Calculated properties

Mg1 Se3 Zn2 in Imm2 by PBE+D3 -> atomic volume 23.8 Å^3/atom
4H-ZnS in P63mc by DFT (PBEsol) -> ΔHf -0.81 eV atom⁻¹ [observed: ZnS (F-43m): formation enthalpy -205.98 kJ/mol (298 K, more stable of two crystalline forms)]
S2 Te1 Zn3 in P3m1 by PET-OMAD-S (machine-learned potential) -> shear modulus (VRH average) 29.55 GPa, Young's modulus (Voigt–Reuss–Hill average) 76.70 GPa, c11 108.9 GPa, c12 42.01 GPa, c13 35.60 GPa, c33 124.7 GPa
wurtzite ZnSe in P63mc by DFT (PBE) -> mass per unit volume 5.066 g/cm^3, average nearest-neighbor distance 2.485 angstrom, a 4.052 angstrom, c 6.655 angstrom, average distance from the Zn site to its 4 nearest neighbors 2.486 angstrom [observed: density 5.266 g/cm³ (wurtzite), a = 4.003, c = 6.54 Å (wurtzite)]